Computed values

[PBEsol on HSE06 geometries] hafnon (HfSiO4), P_Si-La_Hf pair, charge +1, spin 1/2, about C2v symmetry, nucleus: P with 4 O at 1.53 to 1.54 Å, part of the defect, 5.31 Å from the atom with the most spin (remark: not a gapped ground state in this method): spin density integrated over the atom's Voronoi cell = 0.000 electrons
[r²SCAN] diamond cubic Si (Fd-3m), In on Si's site next to Zn on Si's site, net spin 1 μB at charge 0 and 0 μB at charge -1 (remark: depends on the cell's size; this method missed its lab check): acceptor level (−1/0) above Ev = 0.17 eV, acceptor level (−1/0) below Ec = 0.60 eV
[r²SCAN] monoclinic HfO2, V_O-Y_Hf pair, O site with Hf coordination number 3 and average bond distance 2.08 Å, supercell moment 0 μB for charge -1, 1 μB for charge -2 (remark: the pair isn't bound at some charges; one charge would lose its carrier to a band; this method missed its lab check): double acceptor level (−2/−1) above Ev = 4.72 eV, double acceptor level (−2/−1) below Ec = -0.14 eV
[r²SCAN ΔSCF] α-quartz SiO2, Li_i-C_O pair, charge -1, atom: Li with 4 O at 1.76 to 2.19 Å, part of the defect (remark: such values missed their lab check, which had only other elements): Li 1s BE shift referenced to the Li_i defect with charge +1 = -2.94 eV, initial-state contribution to the Li 1s core-level shift relative to interstitial Li in charge state +1 = -2.96 eV, final-state component of the Li 1s CLS (vs. Li_i with q = +1) = 0.02 eV
[rev-vdW-DF2] atomic nitrogen incorporated interstitially just below the (10-10)-oriented Ru surface, most favorable subsurface site in the 2.15–4.3 Å depth range for the most weakly adsorbed atom at a coverage of 4.3 N atoms per nm² (3 per supercell), the rest left on the surface (remark: this method missed its lab check on pure metals): ΔE relative to on-surface N = 2.37 eV
[GGA-PBEsol] diffusion of the interstitial F along the coincidence interface of tetragonal MoSi2(110) with Ti-terminated TiN(111), matched at 4:9 surface cells, rotated by 0.1°, TiN strained by 0.9% and 0.6% (remark: the same calculation in r2SCAN missed its lab check; an idealized interface): diffusion barrier along [-111] = 1.49 eV, in-plane migration barrier perpendicular to [-111] = 1.49 eV, lowest-direction migration energy relative to bulk = 1.25 eV, migration barrier in the easiest direction minus the bulk's, plus the segregation energy = -2.81 eV
[RPBE//rev-vdW-DF2] decomposition of surface-bound MoOCl3 to surface-bound MoOCl2 and Cl on Mo(110) with 10.7 coadsorbed O atoms per nm², A = 1.12 nm² (remark: the layer has a lower arrangement that the search missed; the layer rearranges into a higher form than its reference, and a lower one may exist): transition-state energy referenced to the vapour-phase reactant = -0.60 eV, transition-state destabilisation relative to the clean surface, both energies referenced to the gas (positive = less stable) = 2.40 eV
[r²SCAN molecular dynamics] rearranged form of bare monoclinic ZrO2(001), recoil ejection of Zr from the surface, kick along the outward normal to the Zr atom, which has 5 Zr-O bonds to the surface and lies 0.92 Å below the highest atom, 1.07 nm² cell at 0 K, one trajectory after a recoil of 12.57 eV (remark: may be off, as the trajectory didn't conserve energy well): off-normal angle of the ZrO2 trajectory as it gets clear of the surface = 17 °, translational kinetic energy of ZrO2 parallel to the surface at the moment of escape = 0.09 eV, E_kin (rot. + vib.) of the outgoing ZrO2 as it escapes the surface = 0.86 eV, slab kinetic energy as ZrO2 clears the surface = 0.88 eV, largest slab-atom displacement at the moment the ejected ZrO2 comes clear = 0.55 Å
[DD-PBE0 on HSE06 geometries] rutile SnO2, Zn_Sn-Zn_Sn pair, charge -3, spin 1/2, about Cs symmetry, nucleus: Sn with 6 O at 2.02 to 2.09 Å, 4.84 Å from the atom with the most spin, mean of 2 alike: spin density integrated over the atom's Voronoi cell = 0.000 electrons
[r²SCAN+rVV10] amorphous InGaZnO4 slab bearing 6.9 OH per square nanometer of surface, band of the Hf-Cl stretch of Cl bonded to Hf (one mode per cell) at the reacting site after the step O-H* + O-HfCl3* → (O)2HfCl2* + HCl (earlier: HfCl4 binds at O-H and loses Cl as HCl), simulation cell of 1.2 nm² (remark: not checked against measurements; one small patch, and a learned potential made the glass; the product may have lower forms; less sure, as it couples to atoms that were held): absolute IR intensity A per cell (E-field perpendicular to the surface) = 3.5 km/mol
[HSE] C replacing O near the interface of an amorphous Al2O3 layer on amorphous InGaZn4O7, in the amorphous Al2O3, 0.3 Å away from interface 1 (remark: one site in one model; shallow levels aren't counted; includes a wider rearrangement of the stack; its depth differs with its charge): stable defect charge at EF − EV = 0, with EV that of a-InGaZn4O7 = 6 e, stable charge state at the CBM of amorphous InGaZn4O7 = 2 e
[r²SCAN] amorphous Ga-Zn oxide (Ga:Zn = 2:1), Zn atom (bonded to 4 O at 1.90 to 2.04 Å), defect-free, quenched sample 7 (remark: such values missed their lab check; a learned potential made the glass): ⁶⁷Zn C_Q = 24.8 MHz, quadrupolar asymmetry parameter ηQ = 0.06
[CCSD(T)//ωB97X-D3(BJ)] removal of OH from gaseous TaF4(OH) to leave TaF4 (remark: not checked against measurements): dissociation energy at 0 K = 5.02 eV
[ωB97M-V//r²SCAN+rVV10] fluorinated β-Ga2O3(010), with 11.6 F per nm², ligand transfer F* + Al(CH3)3 → CH3* + AlF(CH3)2, which hands CH3 to a top Ga atom (originally bonded to 3 F and 2 O), 1.37 nm² cell (remark: r2SCAN+rVV10 missed its lab check on barriers; a bond has opened before the start, over an unknown barrier; the saddle may be that of another motion; the surface is metastable, as it has a lower form): ETS − E_separated reactants = -2.14 eV, energy barrier of the back reaction from the adsorbed products = 0.71 eV
[transition-state theory on ωB97M-V//r²SCAN+rVV10] Ge(100) (2×1) surface with two H per dimer, one on each dimer atom, reaction Ge-H* + SiCl4 → Ge-Cl* + SiHCl3 (ligand's swap with surface hydrogen), surface supercell of 1.28 nm² (remark: not checked against measurements): common logarithm of the barrier-crossing frequency per free site, in s⁻¹, from the gas at 1 Torr and 100 °C = -16.2, common logarithm of the barrier-crossing frequency per free site, in s⁻¹, from the gas at 1 Torr and 200 °C = -12.4, common logarithm of the barrier-crossing frequency per free site, in s⁻¹, from the gas at 1 Torr and 300 °C = -10.0, common logarithm of the barrier-crossing frequency per free site, in s⁻¹, from the gas at 1 Torr and 400 °C = -8.2, common logarithm of the rate constant in s⁻¹ for the adsorbed reactant to cross the barrier at 100 °C = -10.5, common logarithm of the rate constant in s⁻¹ for the adsorbed reactant to cross the barrier at 200 °C = -5.7
[HSE06-D3(BJ)//r²SCAN+rVV10] monolayer MoS2, with one top S in 16 missing, reaction TiCl4 → TiCl3* + Cl* (dissociative adsorption), surface supercell of 1.40 nm² (remark: not checked against measurements): adsorption energy prior to reaction, negative for binding = -0.79 eV, reaction energy ΔE, separated reactants → product, at the most favorable site found = -0.81 eV
[HSE] tetragonal GeO2, Cd_Ge, charge -1, spin 1/2, about D2h symmetry, nucleus: O with 2 Ge at 1.79 Å and 1 Cd at 2.11 Å, 2.11 Å from the atom with the most spin, mean of 2 alike: principal component of A(¹⁷O) with the smallest absolute value = 8.23 MHz, intermediate-magnitude principal value of the ¹⁷O hyperfine tensor = 8.45 MHz, oxygen-17 hyperfine interaction tensor eigenvalue farthest from zero = 8.49 MHz, core-polarization contribution to the ¹⁷O isotropic hyperfine coupling constant = -0.28 MHz
[HSE06 on r²SCAN geometries] amorphous Ga-Zn oxide (Ga:Zn = 1:5), Zn atom (bonded to 4 O; 3.09 Å from the defect) at interstitial H (charge -1; as H on metal; nearest metals Zn at 1.6 Å, Zn at 1.7 Å, Zn at 2.8 Å, Zn at 3.1 Å and Zn at 3.2 Å) (remark: such values missed their lab check; a learned potential made the glass; usually not the lowest form at this charge; includes a lasting rearrangement of the glass): ⁶⁷Zn C_Q = 22.6 MHz
[HSE] C (Fd-3m), Be on C's site, charge 0, spin 1, about Cs symmetry, nucleus: C with 3 C at 1.50 to 1.52 Å and 1 Be at 1.61 Å, 2.74 Å from the atom with the most spin: smallest-magnitude principal value of the ¹³C hyperfine tensor = 1.18 MHz, ¹³C hyperfine principal value A2 (intermediate in magnitude) = 1.98 MHz, ¹³C hyperfine tensor eigenvalue with the largest absolute value = 14.5 MHz, core spin-polarisation contribution to the ¹³C Fermi contact term = -4.87 MHz
[DD-PBE0 on HSE06 geometries] 4H-SiC (P63mc, No. 186), F_i-Ga_Si pair, 4H polytype, charge -1, spin 1/2, on the hexagonal site of Si, about C1 symmetry, nucleus: Si with 1 F at 1.79 Å and 4 C at 1.89 to 1.94 Å, 1.89 Å from the atom with the most spin (remark: this charge is never the stable one): spin density integrated over the atom's Voronoi cell = -0.006 electrons
[harmonic transition-state theory on rev-vdW-DF2] Rh(Me-amd)(CO)2* -> Rh(CH3NC(CH3)NCH2)(CO)2* + H* on Rh(111) with 11.4×10¹⁴ Al cm⁻² preadsorbed, 1.57 nm² cell, Me-amd: N,N'-dimethylacetamidinate (remark: this method missed its lab check on clean surfaces' barriers; the layer has a lower arrangement that the search missed; the surface itself rearranges; the search may have missed a lower arrangement of the layer; may be too fast, as any rise to the separated fragments isn't counted): log10 of the reaction probability per gas-surface collision at 300 °C = 0.0
[GGA-PBEsol] hydroxylated hexagonal La2O3(0001), with 10.0 OH per nm², band of the antisymmetric deformation of CH3 bonded to Si (6 modes per cell) at the reacting site after the step O-H* + SiMe3(NMe2) → O-SiMe3* + HNMe2, 1.2 nm² cell (remark: such values missed their lab check in r2SCAN+rVV10; one of several forms of this termination; the product may have lower forms): intensity-weighted harmonic frequency ΣI_iω_i/ΣI_i = 1380 cm⁻¹
[HSE] sapphire (Al2O3), platinum diffusing interstitially, path: the lowest for long-range travel, charge 0 (remark: depends on the cell's size; a rival form or path lies close; not checked against measurements): pressure derivative of the migration barrier, dE_m/dP = -0.5 Å3, biaxial strain sensitivity of the activation energy for migration, (001) plane, tension positive = -40 meV/%, minimum strain derivative of the migration barrier over orientations, uniaxial stress along [100] (tensile strain positive) = -62 meV/%, largest (most positive) strain coefficient of the migration energy among orientations, under uniaxial tension along [100] = 24 meV/%
[r²SCAN-D4/SMD//B3LYP-D4] F⁻-mediated splitting of Ti(OH)F2-OTi(OH)3 (TiO2 model cluster) at its Ti–O bond under aqueous conditions, with 3 extra explicit water molecules and 1 M etchant, route where the new group first attaches to the metal (remark: this method missed its lab check; no saddle was found, so a constrained structure stands in for it; includes the metal's uptake of water; the metal may hold too few waters; forms with a further bridge, which can be much lower, were left out): free energy of the third transition state (Ti-O bond breaking) with respect to the isolated reactants at 25 °C = -18.6 kJ/mol
[HSE06 on r²SCAN geometries] amorphous indium gallium oxide with an atomic In:Ga ratio of 2:1, O atom (bonded to 2 In and 2 Ga at 1.97 to 2.22 Å), quenched sample no. 7, free of defects (remark: such values missed their lab check; a learned potential made the glass): oxygen-17 quadrupolar coupling C_Q = 2.00 MHz
[RPBE] dangling bond on a Ga atom back-bonded to two As and one O, near the interface between Al2O3 and GaAs(001) terminated by Ga, 0.8 Å into the GaAs from interface 1, the upper cation-terminated (001) face of GaAs against Al2O3, total charge 0, reaction: among the atoms of Ga-H + HF, a step that breaks Ga-H, Al-O, Al-O, O-Al and F-H and forms Ga-O, O-Al, O-Al, Al-F, Al-F, Al-O, Al-O and H-H (remark: one path at one site in one model; a more direct path may be much lower; the products have a lower arrangement; not checked against measurements): activation energy of the reverse reaction = 1.25 eV
[HSE06 on r²SCAN+rVV10 geometries] NaCl-type AlN with 16.7% B and 16.7% Lu substitution on the cation sublattice, no applied stress, one SQS realization with cell contents Al32B8Lu8N48 (remark: the same calculation in r2SCAN+rVV10 missed its lab check): relative energy with respect to the wurtzite phase = 323.0 meV per formula unit
[PBEsol on r²SCAN geometries] cubic NiSi2 (Fm-3m, No. 225), vacancy-mediated migration of platinum, Si-site substitutional–vacancy pair, vacancy also on the Si site (remark: not checked against measurements; a lower, disordered structure isn't counted; may not be converged with the cell's size): binding energy of the solute–vacancy pair (positive values mean binding) = -0.30 eV
[DD-r²SCAN] zincblende BAs, V_B-Si_B pair, lowest-energy structure taken separately for each charge (remark: not checked against measurements): trace of the relaxation volume tensor for q = -2, EF at the VBM = 11.4 Å3, defect relaxation volume in charge state -2 at EF = E_CBM = 13.5 Å3, lowest (most negative or least positive) strain derivative of the formation energy among defect orientations, (001) biaxial tension, charge state -2, Fermi level at the valence band maximum = -162 meV/%, (dE_f/dε_∥)_max over orientations, (001) biaxial strain, tension positive, q = -2, EF = E_VBM = -152 meV/%, strain derivative of the defect formation energy for uniaxial stress along [110] (tensile strain positive), charge state -2, EF at the VBM, minimum over defect orientations = -87 meV/%, max. dE_f/dε over orientations (uniaxial stress ∥ [110], tensile ε > 0, q = -2, EF = E_VBM) = -65 meV/%
[HSE] O vacancy with added 2 H near the interface of SiO2 on the polar faces of 4H-SiC, 0.7 Å from interface 2 on the amorphous SiO2 side, C-face (000-1) 4H-SiC/SiO2 interface (remark: one site in one model; not checked against measurements): E_bind(2 H) referenced to free atoms, positive for binding, q = 0 for both initial and final states = 6.47 eV, binding energy (positive if bound) relative to 2 free H atoms (Fermi level at the VBM of 4H-SiC) = 6.47 eV, binding energy (positive if bound) relative to 2 free H atoms (Fermi level at mid-gap of 4H-SiC) = 6.47 eV, binding energy (positive if bound) relative to 2 free H atoms (Fermi level at the CBM of 4H-SiC) = 6.47 eV
[CCSD(T) with measured sublimation enthalpies and rev-vdW-DF2's formation energy of the solid] reaction 5 MoH2Cp2(g) + 6 SiH3Cl(g) → Mo5Si3(s) + 10 CpH(g) + 3 SiCl2(g) + 9 H2(g): ΔrH(298 K) = 0.23 eV
[r²SCAN on HSE06 geometries] w-AlN, Ti_Al-Be_Al pair, q = +1, S = 1/2, approximate Cs symmetry: spin population summed over all Al atoms = 0.00 electrons, spin population summed over all Be atoms = 0.01 electrons, spin population summed over all N atoms = 0.99 electrons, spin population summed over all Ti atoms = 0.01 electrons